Computed values

With SevenNet-l3i5 (machine-learned potential), we obtain for MgY2GeO6 in R-3 a lowest optical phonon frequency at Γ (imaginary shown as negative) of 66.03 cm^-1.
Calculations on MgCd2ZnSe4 in #160 with hybrid DFT (HSE06) yield a lowest optical phonon frequency at Γ (imaginary shown as negative) of 31.66 cm^-1.